| formula | space group | case | method | remark | result |
|---|---|---|---|---|---|
| Sr2PbO4 | Pbam | (111) surface, ending in 2 O over Sr, from the bulk band edges | HSE06 | - | IP 5.4 eV |
| Sc5O7 | C2/m | (001) slab, top layer O, then Sc | r2SCAN | - | average surface energy of the two slab faces 1.29 J/m²; mean tensile surface stress averaged over in-plane directions -2.9 N/m |
| Mg0.75Mn0.25Te | P63mc | random alloy | HSE06 | - | calculated electronic band gap 3.2 eV |
| BaAs2 | Pc | (010) slab, top layer half a plane of Ba, then As, from the bulk band edges | HSE06 | - | electron affinity 2.2 eV |
| half-Heusler ScPtSb | - | interstitial H | r2SCAN with HSE06 band edges | - | (+1/−1) thermodynamic transition level above the valence band edge 0.23 eV; (+1/−1) thermodynamic transition level below the conduction band edge 0.71 eV |
| SrZnO2 | Pnma | O vacancy, 4c site at fractional coordinates (0.05, 0.25, 0.74), growth optimized for forming this defect | r2SCAN with HSE06 band edges | further charges may be stable | energy of formation for net charge +2 with the electron chemical potential at the VBM -2.90 eV; energy of formation for net charge +1 with the electron chemical potential at the VBM -0.68 eV; energy of formation for net charge 0 with the electron chemical potential at the VBM 1.75 eV |
| Ni3Si0.5Sn0.5 | Pm-3m | random solid solution | r2SCAN | - | formation energy -0.3 eV/atom |
| ZnP4 | P4_12_12 | Ge-for-P substitution, Wyckoff site 8b, x = 0.07, y = 0.68, z = 0.8 | r2SCAN with HSE06 band edges | - | (0/−1) thermodynamic transition level above the valence band edge 0.01 eV; (0/−1) thermodynamic transition level below the conduction band edge 1.54 eV |